Calculated properties

Task: estimate the PET-OMat-S (machine-learned potential) result for InGa3O6 in R3 (+1.2% biaxial strain in the (0001) plane).
Answer: cell volume per atom 11.0 Å³ per atom